Simulation summary

When MgCd2HgS4 (I-42m, #121) (ε_biax = -0.5% in the (001) plane) is calculated with r²SCAN, the static k value is 10.2. When ScRhZn4 (F-43m, #216) ([001] axis strained uniaxially by +1.2%) is calculated with GGA-PBEsol (remark: doubtful), the static k value is 59.0. We ran r²SCAN on CsRbBr2F2 (I4mm) (at 4 GPa) and found that its static k value is 6.8. When SrGaH5 (P21, #4) is calculated with r²SCAN, the static k value is 10.2. When Li3TaSe4 (P-43m, #215) is calculated with GGA-PBEsol, the static k value is 4.3. We ran r²SCAN on Y2CN2O2 (P63/mmc, #194) ([0001] axis strained uniaxially by +0.75%) and found that its static k value is 11.1. When Ac2SH4 (R-3m) is calculated with GGA-PBEsol, the static k value is 13.4. We ran LDA on zinc-blende CdS (F-43m) (+1.6% uniaxial strain along [111]) (remark: doubtful) and found that its static k value is 9.8. As measured, unstrained CdS (P63mc) has a static permittivity of 9.5 (298 K). We ran GGA-PBEsol on AgInGeTeS3 (P1) (remark: doubtful) and found that its static k value is 11.3. We ran GGA-PBEsol on CsNaOsO4 (I-4, #82) (-1.5% biaxial (100) strain at constant perpendicular cell length) and found that its static k value is 4.8. When MgCdPbZnSe4 (I-4, #82) ([110] axis strained uniaxially by +2%) is calculated with r²SCAN, the static k value is 10.5. When GaAl4P5 (I-4m2, #119) is calculated with GGA-PBEsol, the static k value is 11.0. When Cs2AgI (P4/mmm, #123) is calculated with GGA-PBEsol, the static k value is 8.8. When Sc2ZnSnO6 (R3) is calculated with r2SCAN+D3(BJ), the static k value is 16.2. When ferroelectric orthorhombic zirconium oxide is calculated with GGA-PBEsol, the static k value is 26.2. In experiments on ZrO2 (phase not stated), the static permittivity is 25 (gate dielectric). We ran r²SCAN on InNbO4 (C2/m) and found that its static k value is 19.2.